Computed values

Calculations on one impact of a neutral 25 eV Ar atom on rearranged form of amorphous Si3N4 with NH2 and NH (incident along the normal, on a line that passes 1.32 Å from N 3.1 Å below the top and 1.86 Å from N 2.8 Å below the top, slab at 0 K) with r²SCAN molecular dynamics (remark: one trajectory, not a mean; a learned potential made the glass) yield a final KE of the retained atoms (t = 243 fs) of 5.19 eV, an increase in potential energy at the end of the 243 fs run of 5.73 eV and a final energy loss to the surrounding solid through damping after 243 fs of 11.05 eV. Calculations on one impact of a neutral 15 eV He atom on adsorbate-free W(100) (incident along the normal, on a line that passes 1.19 Å from W at the top and 1.11 Å from W 1.5 Å below the top, slab at 0 K) with r²SCAN molecular dynamics (remark: one trajectory, not a mean) yield a final KE of the retained atoms (t = 109 fs) of 0.51 eV, an increase in potential energy at the end of the 109 fs run of 0.79 eV and a final energy loss to the surrounding solid through damping after 109 fs of 0.13 eV. With r²SCAN molecular dynamics, we obtain for one impact of a neutral 12 eV He atom on p(2×2) asymmetric-dimer model of clean Si(100) (incident along the normal, aimed at a point 0.1 Å from the middle of the widest gap between the top atoms, on a line that passes 2.00 Å from Si 1.4 Å below the top and 0.10 Å from Si 2.7 Å below the top, slab at 0 K) (remark: one trajectory, not a mean) a final KE of the retained atoms (t = 100 fs) of 2.27 eV, an increase in potential energy at the end of the 100 fs run of 1.85 eV and a final energy loss to the surrounding solid through damping after 100 fs of 0.04 eV.